monoclinic C₁₆H₆Cl₂N₄ [P2₁/c, No. 14] (at 6 GPa) was studied in MS-PBEl, where its calculated min. direct gap equals 1.523 eV.